DFT results

When Ni<sub>6</sub>Si<sub>2</sub>Ge in P-6 is calculated with GGA-PBE (remark: doubtful: it includes the strain energy of another functional's geometry), the formation energy is -0.5 eV/atom.
When Al<sub>2</sub>GaAs<sub>3</sub> in I-4m2 is calculated with GGA-PBEsol (remark: without LO-TO splitting), the highest zone-center phonon is 383 cm-1.
We ran GGA-PBE on SnMg<sub>2</sub>PCl<sub>3</sub> in P4/mmm and found that its density of states within about 0.2 eV of the Fermi level is 0.108 states/eV per atom.
When MnFe2Ni9 in P-3m1 (+1.5% uniaxial strain along [1-100]) is calculated with revTPSS, the density of states within about 0.4 eV of the Fermi level is 0.707 states/eV per atom, the spin polarisation near the Fermi level is -41.07 %, the largest spin moment on one atom is 3.283 μB, the energy relative to the unstrained cell is 2.067 meV/atom and the uniaxial stress, positive in tension is 4.199 GPa.
We ran GGA-PBEsol on ordered Sn<sub>0.4</sub>Ge<sub>0.2</sub>Si<sub>0.4</sub> in R3m and found that its density of states within about 0.2 eV of the Fermi level is 0.041 states/eV per atom.
We ran r²SCAN on a sheet of CoCl2 (+1.5% uniaxial strain along a shortest lattice vector, other dimensions held) and found that its lowest optical phonon at the zone centre (negative if imaginary) is 156.6 cm⁻¹.
We ran GFN1-xTB (tight binding) on rocksalt TiN and found that its bulk modulus is 238 GPa. Experiment gives it a bulk modulus of 325 GPa (cubic).
We ran PET-MAD-S 1.6 (machine-learned potential) on CaHF in F-43m and found that its volume is 13 Å³/atom.
When ordered ZrGe<sub>0.75</sub>Sn<sub>0.25</sub> in P3m1 is calculated with GGA-PBE, the calculated band gap is 0.0 eV.
When ordered In<sub>0.5</sub>Ga<sub>0.5</sub>AlO<sub>3</sub> in R3 is calculated with GGA-PBEsol, the lattice constant a is 5.021 Å, the lattice constant c is 13.34 Å, the density is 5.720 g/cm³, the mean distance to the nearest neighbour is 1.911 Å, the shortest distance from In to its first shell of neighbours is 2.073 Å and the longest distance from In to its first shell of neighbours is 2.288 Å.
When ordered Ga<sub>1.5</sub>Al<sub>0.5</sub>O<sub>3</sub> in Cm ((001) plane strained biaxially by -1.6%) is calculated with PET-OMat-S (machine-learned potential), the volume is 10 Å³/atom.
When Nb3C2 in P63/mmc is calculated with r²SCAN, the density of states within about 0.2 eV of the Fermi level is 0.605 states/eV per atom.